First-principles data

LDA+U gives MnRe₂O₈ (manganese(II) perrhenate) in No. 164 (remark: not the ground state) a max. atomic spin moment m_s of 4.548 μB.